DFT results

| Formula | Case | Theory | Remark | Result |
|---|---|---|---|---|
| interfacial N dangling bond backed by two Si and one Ga, with H added, in Si3N4 on the polar faces of GaN | interface 1, GaN (0001) (Ga face)/amorphous Si3N4, d = 1.3 Å into the Si3N4 | r2SCAN meta-GGA | one site in one model; a lower structure may be missing; a form with H as a separate proton is probably lower; not checked against measurements | binding energy (positive if bound) relative to a free H atom (Fermi level at the VBM of GaN) 4.09 eV |
| P on Si's site with added H near the interface of nitrided SiO2 on the polar faces of 4H-SiC | 5.8 Å inside 4H-SiC at interface 1 with nitrided SiO2 (Si face, (0001)) | HISS | one site in one model; the passivant doesn't stay bonded at the defect; not checked against measurements | binding energy (positive if bound) relative to a free H atom (Fermi level at the VBM of 4H-SiC) 1.51 eV |
| N on Si's site with added H near the interface of SiO2 on Si(001) (model 2) | 8.3 Å into the Si from interface 1 | HISS | one site in one model; the passivant doesn't stay bonded at the defect; not checked against measurements | binding energy (positive if bound) relative to a free H atom (charge 0 before and after) 3.02 eV; binding energy (positive if bound) relative to a free H atom (Fermi level at the VBM of Si) 2.57 eV; binding energy (positive if bound) relative to a free H atom (Fermi level at mid-gap of Si) 3.02 eV; binding energy (positive if bound) relative to a free H atom (Fermi level at the CBM of Si) 2.83 eV |
| oxygen vacancy with incorporated hydrogen near the interface between amorphous SiO2 and the amorphous InGaZnO4 beneath it | within non-crystalline SiO2, 5.6 Å from interface no. 2 | r2SCAN meta-GGA | one site in one model; the passivant doesn't stay bonded at the defect; not checked against measurements | binding energy (positive if bound) relative to a free H atom (Fermi level at the VBM of amorphous InGaZnO4) 2.94 eV; binding energy (positive if bound) relative to a free H atom (Fermi level at mid-gap of amorphous InGaZnO4) 2.19 eV |